- IrAl (space group Pm-3m), slip by 1/2[1-11] on (110): PBEsol on r2SCAN geometries (remark: not checked against measurements) generalized stacking fault energy (GSFE) at the end of the slip path, relaxed only normal to the fault plane 1364 mJ/m²
- rhodium aluminide (space group Pm-3m, #221), glide on (110) with slip vector 1/2[1-11], εxx = εyy = −2%, with x and y in the plane: PBEsol on r2SCAN geometries (remark: not checked against measurements) generalized stacking fault energy (GSFE) at the end of the slip path, relaxed only normal to the fault plane 1149 mJ/m²
- zirconium monocarbide (space group Fm-3m, #225), glide on (111) with slip vector 1/6[-1-12]: PBEsol on r2SCAN geometries (remark: not checked against measurements) generalized stacking fault energy (GSFE) at the end of the slip path, relaxed only normal to the fault plane 2788 mJ/m²
- Pt3 Ti1 (space group Pm-3m, #221), glide on (111) with slip vector 1/6[11-2], slip between atomic layers separated by 2.26 Å: PBEsol on r2SCAN geometries (remark: not checked against measurements) generalized stacking fault energy (GSFE) at the end of the slip path, relaxed only normal to the fault plane 593 mJ/m²
- Ga1 Ni1 (space group Pm-3m, #221), glide on (112) with slip vector 1/2[11-1]: RPBE on r2SCAN geometries (remark: not checked against measurements) generalized stacking fault energy (GSFE) at the end of the slip path, relaxed only normal to the fault plane 567 mJ/m²